Ta2CN (#51), H_N, 1 in 8; GGA-PBE; DOS near EF (about ±0.4 eV) 0.473 states/eV per atom